Computed values

* reaction RuCp2(g) + 25 O3(g) → Ru(s) + 10 CO2(g) + 25 O2(g) + 5 H2O(g): RPBE//rev-vdW-DF2 (remark: this method missed its lab check, putting depositions too far uphill) electronic reaction energy -88.83 eV, reaction free energy with each gas at 1 bar (200 °C) -98.08 eV, reaction free energy with each gas at 1 bar (300 °C) -100.12 eV, reaction free energy with each gas at 1 bar (400 °C) -102.10 eV